DFT results

crystal & system & functional & remark & adsorption energy (negative if bound) [eV] \\
\hline
BCl3-adsorbed α-quartz SiO2 (0001) surface, 9.7 geminal silanol groups/nm² & molecularly adsorbed at 0.70 per nm² & CCSD(T)-corrected RPA+rSE//r²SCAN+rVV10 & not checked against measurements & -0.62 \\